Computed values

the reaction N2H4* → NH2NH* + H* on Ru(10-15) precovered with 1.2 dmpd per nm², 1.69 nm² cell, dmpd: 2,4-dimethylpentadienyl by rev-vdW-DF2 -> breaking N-H bond distance at the TS 1.51 angstrom, magnitude of the imaginary frequency at the transition state in the rigid-slab approximation 1230 1/cm, net charge on the adsorbate at the saddle point (Bader partitioning) -0.20 e, E_ZPE(TS) − E_ZPE(IS) -0.24 eV
polar o-phase of ZrO2 (Pca2₁), (011) film at -3% biaxial strain, uniform polarization reversal with oxygen crossing the cation planes, through Pbcm by LDA (remark: the same calculation in r2SCAN+rVV10 missed its lab check; real films switch at far lower fields) -> forward intrinsic coercive field (maximum-slope estimate from the switching path) 13.4 MV/cm, intrinsic E_c from the steepest slope of the path (backward) 13.4 MV/cm
GaMe3 adsorbed on graphite(0001), coverage 0.77 per nm², intact by r2SCAN+rVV10 -> surface deformation energy 0.00 eV, adsorbate strain energy (distortion/interaction analysis) 0.01 eV, adsorbate-slab interaction energy, excluding deformation energies -0.57 eV, E_ads,nl (nonlocal dispersion part of the adsorption energy) -0.38 eV
α-quartz silica in P3221, trigonal, magnesium–lithium complex (Mg_Si–Li_i), net spin 1 μB at charge +2 and 2 μB at charge +1, in a metastable form at charge +1 by HISS (remark: it has rearranged away from the named sites; the same atoms are lower as another defect; a lower electronic state was found; one vibration describes it poorly; such barriers missed their lab check, and real ones can be far lower) -> classical thermal barrier for hole capture from the 1D configuration-coordinate model, starting charge state +1 0.11 eV
the reaction SiCl2N(C(CH3)(NCH3))(CH3)* → SiClN(C(CH3)(NCH3))(CH3)* + Cl* on Ni/Si-terminated NiSi(010) (axes b < a < c) by harmonic transition-state theory on r2SCAN+rVV10//rev-vdW-DF2 (remark: the same calculation in rev-vdW-DF2 missed its lab check on barriers) -> base-10 logarithm of the forward reaction rate constant in s⁻¹ at 200 °C 11.6, base-10 logarithm of the forward reaction rate constant in s⁻¹ at 300 °C 11.8, base-10 logarithm of the forward reaction rate constant in s⁻¹ at 400 °C 12.0, 300 °C reverse rate constant per site at unit coverages, log10(k/s⁻¹) 6.7
amorphous oxide with a metal composition of In:Ga:Zn = 3:2:1, Zn atom (neighbours O at 1.92, 1.92, 2.03 and 2.23 Å; nearest metal In at 3.08 Å; 2.61 Å from the defect) at an O vacancy (charge +2; the missing O was bonded to 1 In, 1 Ga and 2 Zn; nearest metals In at 2.2 Å, Zn at 2.3 Å, Ga at 2.5 Å, Zn at 2.6 Å and In at 3.6 Å) by HSE06 ΔSCF on r2SCAN geometries (remark: not checked against measurements; a learned potential made the glass; includes a lasting rearrangement of the glass; without the cell's charged background, about 0.2 eV higher per unit of positive charge) -> ΔBE(Zn 2p) relative to the Zn mean in the defect-free film 0.63 eV
wurtzite gallium nitride in P63mc, hexagonal, manganese–tin complex (Mn_Ga–Sn_Ga), in its lowest form at each charge by HSE06 (remark: not checked against measurements) -> V_rel (q = +1, E_F = VBM) 8.0 Å3, relaxation volume at charge +1, Fermi level at the bottom of the conduction band 14.1 Å3, strain derivative of the defect formation energy, dE_f/dε, for biaxial tension in the (001) plane, q = +1, E_F at the VBM -223 meV/%, lowest slope of formation energy vs. tensile strain among defect orientations, uniaxial stress along [100], charge +1, Fermi level at the valence band maximum -101 meV/%, maximum strain derivative of the defect formation energy over orientations, uniaxial tension along [100], charge state +1, Fermi level at the VBM -62 meV/%
PtAl2 in Fm-3m, Ir migration by the vacancy mechanism, on Al's site, paired with a vacancy of Al by PBEsol on r2SCAN geometries (remark: not checked against measurements; activation energies built on it missed their lab check) -> barrier to long-range 3D migration 2.18 eV, E_saddle,max (solute hops) − E_min (solute–vacancy pair) 2.18 eV
additional F adatom on Rh(111) already carrying 9.9 F atoms/nm², 1.01 nm² cell by RPBE//rev-vdW-DF2 (remark: the same calculation in rev-vdW-DF2 missed its lab check on clean surfaces) -> E_ad (negative = bound) -2.38 eV, ΔΔE_ads vs. clean surface (positive = weaker binding) 0.84 eV
ferroelectric orthorhombic hafnium oxide, carbon–hydrogen complex (C_O–H_i), charge 0, spin 1/2, on the O site with 3 Hf at a mean 2.10 Å, about C1 symmetry, nucleus: Hf with 6 O at 2.04 to 2.22 Å, 1 C at 2.29 Å and 1 H at 2.47 Å, 2.29 Å from the atom with the most spin by PBEsol on HSE06 geometries (remark: this charge is never the stable one; the electron may be partly the host's own; the isotropic part lacks core polarization) -> A_iso(¹⁷⁷Hf) 97.3 MHz, ¹⁷⁷Hf anisotropic hyperfine parameter b (A∥ = a + 2b) 14.2 MHz
zinc-blende gallium arsenide, silver on the gallium site (Ag_Ga), charge -1, spin 1/2, about C1 symmetry, nucleus: Ag with 4 As at 2.51 to 2.55 Å, part of the defect, 2.55 Å from the atom with the most spin by r2SCAN on HSE06 geometries (remark: transition-metal guests' couplings missed their lab check; sensitive to the k-mesh; the orbital term is left out, and may be large) -> isotropic ¹⁰⁷Ag hf constant 22.0 MHz, axial component b of the ¹⁰⁷Ag hyperfine tensor (A_∥ = A_iso + 2b) -10.3 MHz
zinc-blende Si0.5Ge0.5 in F-43m, cubic, iridium on the silicon site (Ir_Si), an ordered alloy, charge 0, spin 1/2, about C3v symmetry, nucleus: Si with 4 Ge at 2.40 Å, 6.9 Å from the atom with the most spin, mean of 3 alike by r2SCAN on HSE06 geometries -> spin-up minus spin-down electron count in the atom's Voronoi cell 0.003 electrons
clean W(110) surface, C atom (bonded to H and 2 C, and to 2 W of the surface) of intact adsorbed benzaldehyde, coverage 0.88 per nm² by PBEsol ΔSCF on r2SCAN+rVV10 geometries (remark: not checked against measurements) -> core-level C 1s binding-energy shift (relative to C bonded to H and 2 C in gaseous benzaldehyde, 1.39 and 1.39 Å from its heavy neighbours, after adding the adsorbate-free surface's work function) -1.17 eV
In-Ga-O in the amorphous phase (In:Ga at. ratio 2:1), O atom (bonded to 2 In and 2 Ga; to 1 In and 2 Ga without the defect; 3.10 Å from the defect) at interstitial H (charge -1; as a hydroxyl; nearest metals In at 2.1 Å, In at 2.4 Å, In at 2.4 Å, In at 2.7 Å and In at 2.8 Å) by LAK on r2SCAN geometries (remark: such values missed their lab check; a learned potential made the glass; the structure isn't a minimum in HSE06; it may ionize in a larger cell; metals trap two of the electrons, and in HSE06 such forms are almost never as stable as charge +1) -> ¹⁷O quadrupole coupling C_Q (eQV_zz/h) -4.48 MHz
HCl adsorbed on Si-terminated MnP-type RhSi(011) (axes b < a < c) precovered with 8.8 Cl per nm², 1.58 nm² cell by optB88-vdW//rev-vdW-DF2 (remark: the same calculation in rev-vdW-DF2 missed its lab check on clean surfaces; it binds differently on the clean surface) -> ΔΔE_ads vs. clean surface (positive = weaker binding) 0.13 eV
silicon (Si) in Fd-3m, cubic, Si-site Mn impurity at the Frank partial bounding an extrinsic stacking fault, Burgers vector 1/3⟨111⟩, line along ⟨110⟩, fault plane (111), core structure: 5/7 ring, with every atom fourfold, one defect per 15.4 Å of line by HSE06 on r2SCAN geometries (remark: the same calculation in r2SCAN missed its lab check) -> binding energy to the dislocation (positive = attractive) at a Fermi level 0.19 eV above the VBM 2.06 eV, binding energy to the dislocation (positive = attractive) at a Fermi level 0.8 eV above the VBM 2.07 eV
Sn-for-W substitution in amorphous Ni55W45, mean over sites by r²SCAN (remark: a learned potential made the glass) -> net atomic charge of Sn from Bader analysis 0.15 e, Sn Bader volume 16.7 Å3, local magnetic moment of Sn 0 μ_B, nearest-neighbor distance of Sn 2.52 angstrom
amorphous Ga-Zn oxide (Ga:Zn = 1:1), Zn atom (bonded to 4 O; to 5 O without the defect; 3.42 Å from the defect) at interstitial H (charge -1; as H on metal; nearest metals Zn at 1.7 Å, Zn at 1.7 Å, Ga at 2.6 Å, Ga at 3.0 Å and Zn at 3.4 Å) by HSE06 on r2SCAN geometries (remark: such values missed their lab check; a learned potential made the glass; the structure isn't a minimum in HSE06; usually not the lowest form at this charge) -> ⁶⁷Zn quadrupole coupling C_Q (eQV_zz/h) 26.1 MHz
polar orthorhombic (Pca21) ZrO2 with Tm on 6.25% of the cation sites and compensating vacancies on 1.56% of the O sites, stress-free, one quasi-random Zr30Tm2O63 cell, uniform polarization reversal with the polar and spacer layers swapping roles by r2SCAN+rVV10 -> average relative displacement of anions and cations on polarization reversal 0.529 angstrom, average dynamical charge per anion along the switching path -1.97 e
Au at the Σ5 (210)[001] symmetric tilt grain boundary in bcc Mo, one solute atom per 0.89 nm² by RPBE (remark: only its sign in r2SCAN was checked against measurements) -> Δ(2γ_int) per solute atom in the Rice-Wang model, solute in the as-cleaved position (negative = embrittling) -0.35 eV
the reactant complex of the gas-phase ligand exchange WHF5 + AlH3 → WH2F4 + AlH2F, singlet by ωB97X-D3(BJ) -> Al–F distance (bond formed in the reaction) 3.03 angstrom, Mayer bond order of the Al–F bond formed in the reaction 0.00
the reaction AlH3(N(CH3)3)* → AlH2(N(CH3)3)* + H* on Al/Rh-terminated RhAl(110) precovered with 15.8 Rh per nm², 1.01 nm² cell by harmonic transition-state theory on r2SCAN+rVV10//rev-vdW-DF2 (remark: the same calculation in rev-vdW-DF2 missed its lab check on clean surfaces' barriers; may be too fast, as any rise to the separated fragments isn't counted) -> common logarithm of the reaction probability per molecule striking the surface from the gas at 300 °C 0.0
H12Si108 model of a-Si:H with 10% H, reaction Si-H + H2S → Si-SH + H2 of one molecule with one Si-H bond, at one 1.5 Å bond picked for a low transition state, with the attacked Si bonded to 1 H and 3 Si, and the leaving H to 1 Si by r2SCAN+rVV10 (remark: barely checked against measurements; a learned potential made the glass; other bonds change too; probably about 0.2 eV too low, to judge by coupled cluster on molecules; the highest of 3 saddles; includes the molecule's move from another atom, where it may react more easily; a higher saddle may lie on the way; the gap nearly closes, so one determinant may be unreliable) -> reaction barrier measured from the molecule's most stable state beside the bond 1.13 eV
reaction Hf(NH3)Cp2Cl* → Hf(HCl)(NH2)Cp2* on Hf/N-terminated HfN(100) by harmonic transition-state theory on RPBE//rev-vdW-DF2 (remark: only an estimate, as no saddle converged; a reactant or product has no intact minimum) -> base-10 logarithm of the forward reaction rate constant in s⁻¹ at 200 °C -8.1, base-10 logarithm of the forward reaction rate constant in s⁻¹ at 300 °C -4.2, base-10 logarithm of the forward reaction rate constant in s⁻¹ at 400 °C -1.5
ordered Hf0.5Zr0.5O2 in Pc, monoclinic, fluorine–silicon complex (F_O–Si_Hf), polar orthorhombic phase, Hf and Zr in alternate (001) planes, charge +1, at a 3-fold site of O, C1 symmetry, local vibrational mode: the 3rd highest of 3, mostly of atoms other than the defect's Si and F by PBEsol at r2SCAN's lattice (remark: its lab check passed, but had no case like this) -> mode frequency (harmonic) 818 1/cm
Ga,V-codoped polar orthorhombic ZrO2 (Pca2₁) with 3.12% Ga and 3.12% V on the cation sites, stress-free, one quasi-random Zr30GaVO64 cell by PBEsol (remark: not checked against measurements) -> calculated band gap (counting any defect levels) 1.78 eV
Ga-Zn-O in the amorphous phase (Ga:Zn at. ratio 1:2), O atom (bonded to 1 Ga and 3 Zn; to 1 Ga and 2 Zn without the defect; 3.88 Å from the defect) at interstitial H (charge -1; as H on metal; nearest metals Ga at 1.6 Å, Zn at 1.7 Å, Zn at 2.8 Å, Ga at 3.1 Å and Zn at 3.4 Å) by r²SCAN (remark: not checked against measurements; a learned potential made the glass; usually not the lowest form at this charge; includes a lasting rearrangement of the glass; without the cell's charged background, about 0.2 eV higher per unit of positive charge; with the core hole its sign may differ) -> initial-state contribution to the O 1s binding energy shift from the average over O atoms in the defect-free film -0.13 eV, initial-state O 1s core-level shift (CLS) from the same atom's binding energy in the pristine structure -0.34 eV
wurtzite-type AlN with beryllium substituted on 8.33% and zirconium on 8.33% of the cation sites, stress-free, one quasi-random Al40Be4Zr4N48 cell, lowest unconstrained path found for polarization reversal in 48 formula units by HSE06 on r2SCAN+rVV10 geometries -> calculated band gap (at the transition state) 3.54 eV
gaseous CH2=CHCN, name: acrylonitrile by binary-encounter-Bethe (BEB) theory on G0W0 levels//ωB97X-D3(BJ) (remark: not checked against measurements) -> electron-impact ionisation rate coefficient for Maxwellian electrons at kT = 2 eV 9.9e-17 m³/s, electron-impact ionisation rate coefficient for Maxwellian electrons at kT = 3 eV 1e-15 m³/s, electron-impact ionisation rate coefficient for Maxwellian electrons at kT = 5 eV 8.1e-15 m³/s, electron-impact ionisation rate coefficient for Maxwellian electrons at kT = 10 eV 4.8e-14 m³/s
In-Zn-O in the amorphous phase (In:Zn at. ratio 1:2), O atom (bonded to 3 In and 1 Zn at 2.06 to 2.20 Å), defect-free, quenched sample 7 by LAK on r2SCAN geometries (remark: such values missed their lab check; a learned potential made the glass) -> ¹⁷O quadrupole coupling C_Q (eQV_zz/h) -0.85 MHz
3C-SiC(001)-2×1:H, reaction Cl(g) + H* → HCl(g) (abstraction by a radical) at a surface Si atom, 1.52 nm² cell by rev-vdW-DF2//r2SCAN+rVV10 (remark: not checked against measurements; the path is probably at a poor site) -> reaction energy after desorption of the gaseous product, relative to the separated reactants -0.91 eV, reaction energy from separated reactants to adsorbed products, before desorption -1.16 eV, desorption energy of the gaseous product 0.26 eV
cubic boron arsenide, titanium interstitial defect (Ti_i), in the lowest form on its migration path by r²SCAN (remark: not checked against measurements) -> lowest principal elastic dipole moment at charge 0 (positive sign: defect expands the lattice) 12.3 eV, second-largest principal component of the elastic dipole tensor for charge state 0 (positive if the defect expands the lattice) 15.3 eV, P_1 in the 0 charge state (elastic dipole principal values ordered P_1 ≥ P_2 ≥ P_3, positive for dilatation of the crystal) 15.3 eV